Simulation summary

- Zn replacing a dangling-bond Al atom whose three back-bonds go to N, near the Si3N4/Al0.25Ga0.75N interface on the polar faces of Al0.25Ga0.75N, 0.7 Å into the Al0.25Ga0.75N from interface 1, the metal face, (0001), of Al0.25Ga0.75N against Si3N4: r²SCAN (remark: one site in one model; one charge is only metastable; the same calculation in HSE06 missed its lab check) 0/-1 trap level above the Al0.25Ga0.75N valence band edge 3.49 eV
- amorphous InGaZnO4 of low density (4.75 g/cm³), O atom (neighbours Ga at 1.87 Å (which has 4 O), In at 2.07 Å (5 O), In at 2.24 Å (6 O); 1.81 Å from the defect) at an O vacancy (charge +2; the missing O was bonded to 2 In and 1 Ga; nearest metals Ga at 2.1 Å, In at 2.3 Å, In at 3.2 Å, In at 3.2 Å and Zn at 4.0 Å): LAK ΔSCF on r2SCAN geometries (remark: not checked against measurements; a learned potential made the glass; includes a lasting rearrangement of the glass; without the cell's charged background, about 0.2 eV higher per unit of positive charge) O 1s binding energy relative to the average for oxygen in the defect-free film 0.40 eV
- rutile-structured TiO2 with V-for-Ti substitutions and Ti vacancies (4 and 1, respectively, per 16 f.u.), lowest arrangement found, stress-free, space group C2, the ideal rutile cell's axes a ≤ b: LDA (remark: the same calculation in r2SCAN+rVV10 missed its lab check; functionals disagree on how polar it is; the cell is polar, so this may be a frozen ferroelectric's response; undoped rutile TiO2 comes out much too soft) soft-mode frequency along the a axis 38 cm⁻¹, soft-mode frequency along the b axis 38 cm⁻¹, c-axis soft-mode frequency 63 cm⁻¹, soft-mode fraction of the ionic dielectric constant along a 0.53, b-axis soft-mode contribution normalized to the b-axis ionic dielectric constant 0.53, soft-mode share of the c-axis lattice permittivity 0.12
- gaseous [ZnF2]2, name: zinc difluoride dimer: PBE0-D3(BJ)//ωB97X-D3(BJ) (remark: not checked against measurements; this method's vertical and adiabatic electronic energies are in an impossible order, so at least one is poor) adiabatic ionization potential with rearrangement of the cation 12.48 eV
- cleavage of the Si–O bond by aqueous HF2⁻ in the SiF3-OSi(OH)F2 cluster model of SiO2, 3 further explicit waters, etchant at 1 mol/L, associative path: LC-ωPBE-D3(BJ)/SMD//B3LYP-D4 (remark: this method missed its lab check) overall free-energy barrier ΔG‡ (25 °C, largest climb from the reactants or any earlier minimum, even an off-pathway one) 30.5 kJ mol⁻¹, log10 of the Eyring rate constant per bond (s⁻¹) at 25 °C and 1 M etchant 7.5
- a-Ga-Zn-O (cation ratio Ga:Zn = 1:5), O atom (of a hydroxyl; neighbours Zn at 1.99 Å (which has 4 O), Zn at 1.99 Å (4 O), Zn at 2.03 Å (4 O); H at 0.966 Å; 0.97 Å from the defect) at an O vacancy holding two H (charge +2; as one H on metal and a hydroxyl; the missing O was bonded to 2 Ga and 1 Zn; nearest metals Ga at 1.7 Å, Zn at 2.0 Å, Ga at 2.9 Å, Zn at 3.0 Å and Ga at 3.3 Å): LAK on r2SCAN geometries (remark: such values missed their lab check; a learned potential made the glass) ¹⁷O NMR quadrupolar coupling parameter C_Q -6.58 MHz, ηQ 0.08
- the reaction NbBr5* → NbBr4* + Br* on Si-terminated NbSi2(10-12) precovered with 13.7 Si per nm², 1.53 nm² cell: harmonic transition-state theory on r2SCAN+rVV10//rev-vdW-DF2 (remark: the same calculation in rev-vdW-DF2 missed its lab check on clean surfaces' barriers; the layer has a lower arrangement that the search missed; the barrier may be too high, as the path starts above the reactants' lowest state; the surface itself rearranges; may be too fast, as any rise to the separated fragments isn't counted) base-10 logarithm of the reactive sticking coefficient at 300 °C 0.0
- (0001)-oriented wurtzite Ga0.67Sc0.33N between shorted (111)-oriented silver electrodes, 8 cation planes thick, ordered alloy with zigzag chains of the rarer cation, fcc Ag strained to fit the film, abrupt single-domain model, at the interface that the polarization points toward: r2SCAN+rVV10 (remark: not checked against measurements) out-of-plane separation Δz between the film's outermost cations and the electrode's terminating plane 2.47 Å, vertical buckling in the electrode's terminating layer at the interface 0.34 Å, electrode Bader charge (half nearest the interface) -2.06 e/nm², mean N Bader charge (outermost N sites of the film) -1.64 e, maximum protrusion of film nitrogen beyond the film's outermost cations -0.62 Å
- amorphous In-Ga-Zn oxide (In:Ga:Zn = 1:3:6), Ga atom (bonded to 4 O; 2.43 Å from the defect) at interstitial H (charge +1; as a hydroxyl; nearest metals Zn at 2.2 Å, Zn at 2.4 Å, Ga at 2.4 Å, In at 2.7 Å and Zn at 2.8 Å): HSE06 on r2SCAN geometries (remark: such values missed their lab check; a learned potential made the glass) nuclear quadrupole coupling constant C_Q of ⁷¹Ga 9.6 MHz
- the reaction AlH2(dmap)* → AlH2* + dmap* on Al-terminated Ni2Al3(10-11), dmap: 1-dimethylamino-2-propoxide: harmonic transition-state theory on optB88-vdW//rev-vdW-DF2 (remark: the same calculation in rev-vdW-DF2 missed its lab check on barriers; the surface itself rearranges; the barrier may be too low, as DFT didn't follow the whole path; DFT didn't follow the whole path) log₁₀ of the forward rate constant kf (s⁻¹) at 200 °C -1.7, log₁₀ of the forward rate constant kf (s⁻¹) at 300 °C 0.9, log₁₀ of the forward rate constant kf (s⁻¹) at 400 °C 2.7, common logarithm of the rate constant of the back reaction in s⁻¹ per site, at 300 °C and unit coverages 1.1, base-10 logarithm of the reactive sticking coefficient at 300 °C 0.0
- alpha-Ga2O3 (R-3c), interstitial Zn, charge +2, no free-carrier scattering, 1e20 defects/cm³, 300 K, relaxation-time approximation: HSE06 (partly with r2SCAN force constants) + T-matrix and Boltzmann transport (remark: the same calculation in r2SCAN missed its lab check on dopants that give free carriers; the defect's scattering is probably a little low) cut-off frequency below which phonon modes account for 50% of the lattice heat conduction 2.3 THz, mean free path below which phonons carry 50% of the heat 53 nm
- vanadium trialuminide (I4/mmm), (101) slab, D022 structure, 17.0 Å slab, with a stepped cut in a cell of 4.89 × 7.21 Å at 74°, for the V atom 1.67 Å below the outermost atom: r²SCAN (remark: r2SCAN probably overstates the clean faces' magnetism) QTAIM atomic charge 0.05 e, d_min(V-Al) 2.604 Å, local magnetic moment 1.03 Bohr magnetons
- isolated slab with 6 metal-atom layers built from bulk ferroelectric Pca21 HfO2 in the (010) orientation, polar axis c, with 1 NH3 taken up on each face per 26 Å² cell: HSE06 on r2SCAN+rVV10 geometries (remark: not checked against measurements; sensitive to the arrangement of H; the k-mesh can miss a band edge) average electron affinity (EA) of the top and bottom surfaces 0.79 eV
- bare Al(111), band of the Si-Al stretch of Al bonded to two Al, C, N and Si (one mode per cell) at the reacting site after the step SiMe3* → SiMe2* + Me* (earlier: SiMe3(NMe2) dissociates at its bond to NMe2), 1.1 nm² cell: r2SCAN+rVV10 (remark: not checked against measurements; the product may have lower forms) IR band intensity per simulation cell (electric field along the surface normal) 0.2 km/mol
- copper (Fm-3m), ordered substitutional alloy with Te occupying 1/16 of the Cu sites, neutral Cu15Te cell of symmetry Im-3m, in tension along [110], other stresses relaxed: r²SCAN volume change at 10% tensile strain 1.2 %
- 2H-WSe2 (P63/mmc), Re on W's site next to interstitial H, 2H polytype, at the measured lattice, charge 0, atom: Re with 6 Se at 2.44 to 2.58 Å and 2 W at 2.97 to 2.99 Å, part of the defect: PBEsol ΔSCF on r2SCAN geometries (remark: such values missed their lab check, which had only other elements; the frozen core may make Re's shifts too large) Re 4f XPS chemical shift vs. Re on the W site (q = +1) -1.18 eV
- Ni(iPr-amd)2 adsorbed on Ni/Si-terminated NiSi(111) precovered with 1.3 N(CH3)2 per nm², 1.54 nm² cell, iPr-amd: N,N'-diisopropylacetamidinate: optB88-vdW//rev-vdW-DF2 (remark: the same calculation in rev-vdW-DF2 missed its lab check on clean surfaces; the layer rearranges into a higher form than its reference, and a lower one may exist) chemisorption or physisorption energy (negative if bound) -3.24 eV, shift in adsorption energy vs. the clean surface (positive if weaker) 0.56 eV
- monoclinic zirconia, Ta_Zr–La_Zr, in its lowest form at each charge: HSE06 (remark: the supercell may bias an open shell's anisotropy; not checked against measurements) rate of change of the formation energy with equibiaxial tensile strain in (001), charge -1, Fermi level at the top of the valence band -229 meV/%, strain derivative of the defect formation energy under uniaxial tension along [100], charge state -1, Fermi level at the VBM -98 meV/%
- cubic boron arsenide, Cd_B defect: HSE06 (remark: not converged with the cell's size; a charge may not be stable; not checked against measurements) (0/+1) defect level above the top of the valence band 0.10 eV, (0/+1) defect level below the bottom of the conduction band 1.73 eV
- Pt (Fm-3m), P migration by the interstitial mechanism, at the highest saddle for diffusion in three dimensions, P next to 7 Pt: r²SCAN (remark: run without spin, though r2SCAN would give the crystal moments) d_min(P-Pt) 2.10 Å, d(P–nearest ideal Pt site) 1.61 Å, jump length λ of the phosphorus atom 1.70 Å
- stepped Ir(100) surface with a single Sn adatom at a close-packed step: transition-state theory on PBEsol with r2SCAN+rVV10's prefactor (remark: the same calculation in r2SCAN+rVV10 missed its lab check on barriers) hop frequency per pathway for crossing the descending step at 25 °C 1.6e-06 s⁻¹, hop frequency per pathway for crossing the descending step at 100 °C 0.0074 s⁻¹, hop frequency per pathway for crossing the descending step at 250 °C 110 s⁻¹, hop frequency per pathway for crossing the descending step at 400 °C 22000 s⁻¹
- GaAs(100)-(2×2) terminated by As dimers each carrying one H, etch step *Ga + *AsH + HF(g) + HF(g) → *Ga-F + *AsH-H + HF(g) (HF splitting its H-F bond over Ga and AsH, with a second HF as the proton's relay), 1.28 nm² cell: transition-state theory on RPBE//r2SCAN+rVV10 (remark: not checked against measurements) log10 of the kinetic constant in s⁻¹ for the adsorbed molecule passing over the barrier at 25 °C -5.5, log10 of the kinetic constant in s⁻¹ for the adsorbed molecule passing over the barrier at 250 °C 2.1
- NbN (P-6m2), Mn migration by the vacancy mechanism, on Nb's site, paired with a vacancy of Nb: PBEsol on r2SCAN geometries (remark: not checked against measurements) solute–vacancy binding enthalpy at 0 K (positive when the pair is bound) 0.07 eV
- bixbyite yttrium oxide, Bi_Y defect, charge +2, on the Y site with 6 O at 2.28 Å, atom: Bi with 6 O at 2.14 Å, part of the defect: r2SCAN ΔSCF (remark: such values missed their lab check, which had only other elements; the frozen core may make Bi's shifts too large; less sure, as charge may have moved towards the hole) Bi 4f XPS chemical shift vs. Bi on the Y site (q = 0) 1.17 eV, final-state screening term in ΔEB(Bi 4f) relative to Bi_Y(q = 0) -0.12 eV